* TiSi2C3 (P63mc), N substituting for C (next to 1 Si and 3 Ti), 5.56% N: DFT (r2SCAN) (remark: doubtful: the moment doesn't fit the electron count, so bands are partly filled on this k-mesh) net spin magnetic moment per cell 0.752 Bohr magnetons, largest atomic spin magnetic moment 0.164 Bohr magnetons
* ordered In$_{0.8}$Al$_{0.2}$P (No. 8), $\mathrm{V_{P}}^{0}$ (site 2 of 5), supercell of 30 atoms: DFT (r2SCAN) (remark: doubtful: the moment doesn't fit the electron count, so bands are partly filled on this k-mesh) net spin magnetic moment per cell 0.625 Bohr magnetons, largest atomic spin magnetic moment 0.056 Bohr magnetons
* ordered K$_{0.25}$Na$_{0.75}$I (No. 221), $\mathrm{S_{I}}$ (next to 6 Na), 1 of 16 replaced: DFT (r2SCAN) net spin magnetic moment per cell 0.997 Bohr magnetons, largest atomic spin magnetic moment 0.439 Bohr magnetons
* CdGa$_{4}$As$_{4}$Se (No. 8), $\mathrm{Cd_{Ga}}^{0}$ (site 1 of 4), supercell of 30 atoms: DFT (PBE) (remark: doubtful) net spin magnetic moment per cell 0.005 Bohr magnetons, largest atomic spin magnetic moment 0.000 Bohr magnetons
* ordered Ge$_{1.5}$Si$_{1.5}$N$_{4}$ (No. 44), $\mathrm{Bi_{Ge}}$ (4-fold site), 1 of 6 replaced: PBE0 (remark: doubtful) net spin magnetic moment per cell 0.000 Bohr magnetons, largest atomic spin magnetic moment 0.000 Bohr magnetons
* ordered Zr$_{0.5}$Ti$_{0.5}$O$_{2}$ (No. 119), $\mathrm{Ta_{Ti}}$, biaxial ε$_{∥}$ = -1% on (001), doping level 1/5: DFT (PBEsol) (remark: doubtful) net spin magnetic moment per cell 0.122 Bohr magnetons, largest atomic spin magnetic moment 0.033 Bohr magnetons
* filled skutterudite LaFe$_{4}$Sb$_{12}$, $\mathrm{B_{i}}^{0}$, supercell of 34 atoms: DFT (PBEsol) (remark: doubtful) net spin magnetic moment per cell 0.384 Bohr magnetons, largest atomic spin magnetic moment 0.148 Bohr magnetons
* GaN, $\mathrm{Cd_{Ga}}$, 1 of 18 replaced: SCAN (remark: doubtful: the moment doesn't fit the electron count, so bands are partly filled on this k-mesh) net spin magnetic moment per cell 0.874 Bohr magnetons, largest atomic spin magnetic moment 0.072 Bohr magnetons
* In$_{2}$Ga$_{2}$Se$_{3}$Te (No. 156), $\mathrm{P_{Se}}$ (site 3 of 3), 8.33% P doping: DFT (PBE) (remark: doubtful) net spin magnetic moment per cell 0.099 Bohr magnetons, largest atomic spin magnetic moment 0.013 Bohr magnetons
* Ba$_{2}$H$_{3}$NO$_{6}$ (No. 189), $\mathrm{K_{Ba}}$, 1 of 4 replaced: DFT (LDA) net spin magnetic moment per cell 1 Bohr magnetons, largest atomic spin magnetic moment 0.055 Bohr magnetons
* AlP (No. 119), $\mathrm{V_{P}}^{0}$, biaxially strained by -2% in the (001) plane, cell of 32 atoms: DFT (PBEsol) net spin magnetic moment per cell 0.926 Bohr magnetons, largest atomic spin magnetic moment 0.044 Bohr magnetons
* rutile GeO$_{2}$, $\mathrm{V_{Ge}}^{0}$, supercell of 48 atoms: DFT (r2SCAN) net spin magnetic moment per cell 4 Bohr magnetons, largest atomic spin magnetic moment 0.451 Bohr magnetons
* H$_{5}$As$_{3}$O$_{10}$ (No. 2), $\mathrm{V_{H}}^{0}$ (site 1 of 3), supercell of 36 atoms: r2SCAN+D3(BJ) net spin magnetic moment per cell 1 Bohr magnetons, largest atomic spin magnetic moment 0.687 Bohr magnetons
* ordered Ge$_{0.5}$Si$_{2.5}$N$_{4}$ (No. 6), $\mathrm{Sb_{Si}}$ (site 5 of 5), 20% Sb doping: DFT (PBEsol) (remark: doubtful: the moment doesn't fit the electron count, so bands are partly filled on this k-mesh) net spin magnetic moment per cell 0.723 Bohr magnetons, largest atomic spin magnetic moment 0.189 Bohr magnetons
* ordered ZnTe$_{0.25}$Se$_{0.75}$ (No. 215), $\mathrm{V_{Zn}}^{0}$, supercell of 32 atoms: DFT (r2SCAN) (remark: doubtful: the moment doesn't fit the electron count, so bands are partly filled on this k-mesh) net spin magnetic moment per cell 0.889 Bohr magnetons, largest atomic spin magnetic moment 0.268 Bohr magnetons
* ScTaO$_{4}$ (No. 7), $\mathrm{N_{O}}$ (site 1 of 4), 12.5% N doping: r2SCAN+rVV10 net spin magnetic moment per cell 1 Bohr magnetons, largest atomic spin magnetic moment 0.546 Bohr magnetons